rev-vdW-DF2 run on the reaction CCH2CHCH(O)CHC* → CHCH(O)CHC* + CH2C* on Ru(0001) (remark: this method missed its lab check) finished: E_a from the adsorbed reactant = 0.67 eV